Calculated properties

ordered PtSe1.5Te0.5 (P-3m1), +2% (0001) biaxial strain, out-of-plane dimension fixed by PBE+D3(BJ) => density of states within about 0.4 eV of the Fermi energy 0.323 states/eV per atom, strain-induced change in total energy 11.95 meV per atom, half-trace of the in-plane stress tensor (compression negative) 4.476 GPa
ordered SnS1.4Se0.6 (P3m1) by SevenNet-l3i5 (machine-learned potential) (remark: doubtful: it includes the strain energy of another functional's geometry) => heat of formation -0.34 eV atom⁻¹
Na2La2Zr3O10 (I4/mmm) by PBEsol => hole effective mass mh* harmonically averaged over directions 1.355 m_e
ordered Cd0.8Hg0.2Se (I-4m2) by PBEsol+D3(BJ) => lowest ω_opt(Γ) (< 0 if imaginary) 20.94 cm⁻¹
TiCrAlC (P-3m1), +2% equibiaxial strain in (0001) by PET-MAD-S 1.6 (machine-learned potential) => strain-induced change in total energy 6.690 meV per atom, half-trace of the in-plane stress tensor (compression negative) 4.252 GPa
HgCdSeTe (R3m) by Stillinger-Weber (force field) => bulk modulus 47 GPa
Cs2LiCoF6 (R-3m), -1% equibiaxial strain in (0001) by HSE06 => net magnetic moment μ 0.40 μ_B/atom
Mg14SiAs (Amm2) by SevenNet-l3i5 (machine-learned potential) => lowest ω_opt(Γ) (< 0 if imaginary) 44.56 cm⁻¹